{"formula": "Ge2Sb4SeTe7", "sg": "Cm", "case": "substitutional Bi impurity at the Sb site (site 1 of 4), 1 in 12", "xc": "PBE0", "computed widest gap near the Fermi level [eV]": 0.630, "computed gap between filled and empty levels [eV]": 0.630}
{"formula": "Pt4S2Se3Te3", "sg": "P1", "case": "neutral S interstitial, 24-atom cell", "xc": "r2SCAN+D3(BJ)", "density of states within about 0.4 eV of the Fermi level [states/eV per atom]": 0.263}
{"formula": "CaHfNi2", "sg": "P4/mmm", "case": "substitutional Cd impurity at the Ca site, 12.5% Cd", "xc": "r2SCAN meta-GGA", "lattice constant a [Å]": 3.213, "lattice constant c [Å]": 6.810, "mean distance from the doped site to its 14 nearest neighbours [Å]": 3.109, "change in volume per atom [%]": -1.522}
{"formula": "Sc4Ru2PdGa", "sg": "R-3m", "case": "Cu substituting for Ru, 1 in 8", "xc": "DFT (PBEsol)", "density of states within about 0.4 eV of the Fermi level [states/eV per atom]": 0.526}
{"formula": "RaSr2S3", "sg": "P-3m1", "case": "neutral Sr-on-Ra antisite, 24-atom cell, from the pure elements", "xc": "DFT (PBEsol)", "defect formation energy [eV]": -0.35}
{"formula": "In2GeSTe2", "sg": "P3m1", "case": "(11-20) slab, 6.2 Å film", "xc": "HSE06 hybrid DFT", "electron affinity [eV]": 3.95}
{"formula": "ZrAg5", "sg": "C2/m", "xc": "HSE06 hybrid DFT", "computed band gap [eV]": 0.00}
{"formula": "Pt4Pd3", "sg": "Immm", "case": "(010) slab, 3.9 Å film", "xc": "r2SCAN+SOC", "density of states within about 0.2 eV of the Fermi level [states/eV per atom]": 1.501}
{"formula": "D019 Ti3In", "sg": "P63/mmc", "case": "substitutional Hg impurity at the In site, 1 in 6", "xc": "DFT (PBEsol)", "remark": "doubtful: the average over energy may be far from the value at the Fermi level itself, and can even change the other way", "density of states within about 0.4 eV of the Fermi level [states/eV per atom]": 1.288}
{"formula": "Pd12AgSn3", "sg": "P4/mmm", "xc": "r2SCAN meta-GGA", "lattice constant a [Å]": 4.006, "lattice constant c [Å]": 15.84}
{"formula": "KBrF4", "sg": "I4/mcm", "xc": "GW (G₀W₀@r2SCAN)", "computed widest gap near the Fermi level [eV]": 7.813, "computed gap between filled and empty levels [eV]": 7.813}
{"formula": "Zn2TiO4", "sg": "P4322", "experimental value": "formation enthalpy = -1649.8 kJ/mol (tetragonal, 298 K)", "xc": "r2SCAN meta-GGA", "energy of formation [eV per atom]": -2.36}
{"formula": "Sr2Au3Ga4Sb", "sg": "C222", "case": "substitutional Al impurity at the Ga site (site 2 of 3), 1 in 12", "xc": "DFT-LDA", "density of states within about 0.4 eV of the Fermi level [states/eV per atom]": 0.369}
{"formula": "β-cristobalite SiO2", "sg": "I-42d", "case": "neutral Si vacancy defect, 24-atom cell", "xc": "DFT (PBEsol)", "net spin moment of the cell [μB]": 4, "largest spin moment on one atom [μB]": 0.528}
{"formula": "BaNi3Ga2", "sg": "P-1", "case": "substitutional Sr impurity at the Ba site, 1 in 4", "xc": "MS-PBEl", "density of states within about 0.4 eV of the Fermi level [states/eV per atom]": 0.658}
{"formula": "Sr2Ga3", "sg": "Fdd2", "case": "(100) slab, 15.6 Å film", "xc": "HSE06 hybrid DFT", "computed band gap [eV]": 0.00}
{"formula": "Ta2NbWC3", "sg": "R3m", "case": "substitutional Ti impurity at the Nb site, 1 in 4", "xc": "SCAN+rVV10", "density of states within about 0.4 eV of the Fermi level [states/eV per atom]": 0.366}
{"formula": "BaRh2GaAs", "sg": "I4mm", "case": "(100) slab, 4.2 Å film", "xc": "DFT (PBEsol)", "density of states within about 0.2 eV of the Fermi level [states/eV per atom]": 0.649}
{"formula": "BaMoFeP2", "sg": "I-4m2", "case": "(100) surface, 3.9 Å film", "xc": "DFT (PBEsol)", "mean distance to the nearest neighbour [Å]": 2.442, "distance between the film's outermost nuclei [Å]": 3.119, "shortest distance between two atoms [Å]": 2.226}
{"formula": "KGeTaS5", "sg": "P-1", "case": "substitutional Mo impurity at the Ta site, 1 in 6", "xc": "HSE06 hybrid DFT", "remark": "doubtful: it includes the strain energy of another functional's geometry", "substitution energy [eV]": 2.45}
{"formula": "ordered SiSe0.25S0.75", "sg": "C2", "xc": "HSE06 hybrid DFT", "remark": "doubtful: it includes the strain energy of another functional's geometry", "energy of mixing from SiS and SiSe in the C2/m structure [meV/atom]": 0.086}
{"formula": "ordered CdS0.4Se0.6", "sg": "C2", "case": "(100) slab, 14.2 Å film", "xc": "DFT (PBEsol)", "surface energy [J/m²]": 0.69}
{"formula": "BaZn", "sg": "Pm-3m", "case": "(110) slab, 11.3 Å film", "xc": "vdW-DF-cx", "density of states within about 0.2 eV of the Fermi level [states/eV per atom]": 0.770}
{"formula": "Hf2Pd9Bi", "sg": "P4/mmm", "case": "neutral Pd vacancy (site 4 of 4), 24-atom cell, from the pure elements", "xc": "optB86b-vdW", "remark": "doubtful: it includes the strain energy of another functional's geometry", "defect formation energy [eV]": 1.64}